Calculated properties

CePt2 (space group Fd-3m), lanthanum substituting for cerium, 25% La; OFR2; density of states within about 0.4 eV of the Fermi energy: 1.094 states/eV per atom; spin polarization near EF: 48.02 %; net spin magnetisation per cell: 2.802 μ_B; maximum site-projected spin moment: 0.848 μ_B
BaCaN4 (space group C2); OFR2; density of states within about 0.4 eV of the Fermi energy: 0.483 states/eV per atom